formula, space group, method, remark, formation energy from the elements [eV per atom]
FeCoPtNi, P2/m, PBE, -, -0.09
Ti3AlC2, P63/mmc, LDA, doubtful: it includes the strain energy of another functional's geometry, -0.84
Cd5Hg3S7Se, R3m, PET-MAD-S 1.6 (machine-learned potential), -, -0.60
LaAgPbSb, P4/nmm, PBE, -, -0.50